crystal & symmetry & functional & result \\
\hline
HgH$_{2}$F$_{5}$ & P1 & r2SCAN+rVV10 & hole effective mass at 3° from [01$\bar{1}$] 24 m₀ \\
FrK$_{2}$VO$_{4}$ & I$\bar{4}$2m & r2SCAN+U & in-plane (ab) hole effective mass 3.8 m₀; effective hole mass along the crystallographic c axis 5.8 m₀ \\
C$_{6}$H$_{6}$N$_{4}$O$_{4}$ & P$\bar{1}$ & r2SCAN+rVV10 & hole effective mass at 15° from [1$\bar{1}$0] 2.9 m₀; effective hole mass along a direction tilted 5° from the c axis 5.4 m₀; hole effective mass at 14° from [110] 27 m₀ \\
KZnPuS$_{3}$ & Cmcm & r2SCAN+rVV10 & effective hole mass along the crystallographic c axis 0.66 m₀; hole effective mass along [100] 2.9 m₀ \\
LaRhTeO$_{6}$ & P$\bar{3}$1c & r²SCAN & in-plane (ab) hole effective mass 6.0 m₀; effective hole mass along the crystallographic c axis 17 m₀ \\
C$_{10}$H$_{7}$N$_{3}$O$_{5}$Zn & Cc & r2SCAN+rVV10 & effective hole mass along a direction tilted 2° from the c axis 7.6 m₀; effective hole mass along a direction tilted 2° from the normal to the b–c plane 20 m₀; m$_{h}$* (∥ b) 40 m₀ \\
SrTiGeO$_{5}$ & C2/c & r²SCAN & hole effective mass at 14° from [101] 1.7 m₀; hole effective mass at 10° from [10$\bar{1}$] 3.7 m₀; m$_{h}$* (∥ b) 11 m₀ \\
Ti$_{2}$O$_{2}$(PO$_{4}$) & C2/m & r2SCAN+U & effective hole mass along a direction tilted 3° from the c axis 2.4 m₀; effective hole mass along a direction tilted 3° from the normal to the b–c plane 45 m₀ \\
C12H14Cl2N2O8 & P-1 & r2SCAN+rVV10 & hole effective mass at 6° from the normal to the ac plane 21 m₀ \\
MgSnTeO$_{6}$ & P321 & r²SCAN & effective hole mass along the crystallographic c axis 3.1 m₀ \\
RaFeRuO6 & P312 & r2SCAN+U & in-plane (ab) hole effective mass 1.2 m₀ \\
Fe$_{3}$Cm(BO$_{3}$)$_{4}$ & R32 & r2SCAN+U & in-plane (ab) hole effective mass 4.2 m₀; effective hole mass along the crystallographic c axis 4.8 m₀ \\
MgTeO$_{4}$ & Cmmm & r²SCAN & hole effective mass along [100] 1.2 m₀; effective hole mass along the crystallographic c axis 1.9 m₀; m$_{h}$* (∥ b) 2.2 m₀ \\
RbMnFeCl$_{5}$ & C2/c & r2SCAN+U+rVV10 & effective hole mass along a direction tilted 9° from the c axis 4.9 m₀; m$_{h}$* (∥ b) 5.2 m₀; effective hole mass along a direction tilted 9° from the normal to the b–c plane 10 m₀ \\
InBr$_{2}$F & Immm & r2SCAN+rVV10 & m$_{h}$* (∥ b) 1.5 m₀; effective hole mass along the crystallographic c axis 3.3 m₀; hole effective mass along [100] 14 m₀ \\
NaGaMo$_{2}$O$_{8}$ & C2/c & r²SCAN & m$_{h}$* (∥ b) 6.0 m₀; effective hole mass along a direction tilted 17° from the normal to the b–c plane 8.0 m₀; effective hole mass along a direction tilted 17° from the c axis 12 m₀ \\
RbRuAsO6 & P312 & r²SCAN & in-plane (ab) hole effective mass 1.5 m₀; effective hole mass along the crystallographic c axis 22 m₀ \\
C8H8FNO2 & P21/c & r2SCAN+rVV10 & m$_{h}$* (∥ b) 3.3 m₀; hole effective mass at 2° from [10$\bar{1}$] 34 m₀ \\
C$_{16}$H$_{15}$N$_{3}$OS & P$\bar{1}$ & r2SCAN+rVV10 & hole effective mass at 25° from [10$\bar{1}$] 19 m₀; m$_{h}$* (10° from b) 38 m₀ \\
MnCrSb$_{2}$O$_{8}$ & Cmmm & r2SCAN+U & m$_{h}$* (∥ b) 1.6 m₀; effective hole mass along the crystallographic c axis 4.0 m₀; hole effective mass along [100] 28 m₀ \\
RbNa$_{2}$NpI$_{6}$ & R3 & r2SCAN+rVV10 & in-plane (ab) hole effective mass 31 m₀; effective hole mass along the crystallographic c axis 5.9 m₀ \\
TlCrH2Cl8 & P-1 & r2SCAN+U+rVV10 & hole effective mass at 19° from the normal to the ac plane 5.5 m₀; hole effective mass at 22° from [1$\bar{1}$1] 13 m₀; hole effective mass at 8° from [10$\bar{1}$] 32 m₀ \\
Ra$_{2}$CaCu$_{2}$HgO$_{6}$ & P4/mmm & r²SCAN & in-plane (ab) hole effective mass 0.32 m₀ \\
C$_{9}$H$_{8}$MnO$_{8}$ & P$\bar{1}$ & r2SCAN+rVV10 & effective hole mass along the crystallographic c axis 4.1 m₀ \\
Cs$_{3}$Mn$_{2}$Br$_{2}$Cl$_{5}$ & I4/mmm & r2SCAN+U+rVV10 & in-plane (ab) hole effective mass 6.7 m₀; effective hole mass along the crystallographic c axis 2.9 m₀ \\
CrNpCl$_{6}$ & C2/m & r2SCAN+U+rVV10 & effective mass of holes in the [10$\bar{1}$] direction 0.23 m₀; effective mass of holes in the [101] direction 12 m₀; m$_{h}$* (∥ b) 24 m₀ \\
C$_{10}$H$_{14}$Br$_{2}$Ru & P$\bar{1}$ & r2SCAN+rVV10 & hole effective mass at 13° from [110] 11 m₀; hole effective mass at 15° from [1$\bar{1}$1] 23 m₀; hole effective mass at 7° from [1$\bar{1}$$\bar{1}$] 34 m₀ \\
Pu$_{2}$O$_{2}$(CN$_{2}$) & P$\bar{3}$m1 & r²SCAN & in-plane (ab) hole effective mass 13 m₀ \\
MnNpO$_{4}$(OH)$_{2}$ & P$\bar{1}$ & r²SCAN & hole effective mass at 8° from [1$\bar{1}$1] 0.35 m₀; hole effective mass at 18° from [11$\bar{1}$] 1.7 m₀; hole effective mass at 21° from [1$\bar{1}$$\bar{1}$] 5.9 m₀ \\
Sr$_{2}$Pt$_{3}$O$_{8}$ & C2/m & r²SCAN & effective mass of holes at 9° to the a-axis 2.0 m₀; m$_{h}$* (∥ b) 5.3 m₀; hole mass 9° off the ab-plane normal 5.9 m₀ \\
monoclinic K3NdAs2S8 & C2/c & r2SCAN+rVV10 & effective hole mass along a direction tilted 8° from the normal to the b–c plane 0.99 m₀; m$_{h}$* (∥ b) 1.1 m₀; effective hole mass along a direction tilted 8° from the c axis 4.7 m₀ \\
NbOCl$_{3}$ (niobium oxide trichloride) & P4$_{2}$/mnm & r2SCAN+rVV10 & in-plane (ab) hole effective mass 10 m₀; effective hole mass along the crystallographic c axis 1.4 m₀ \\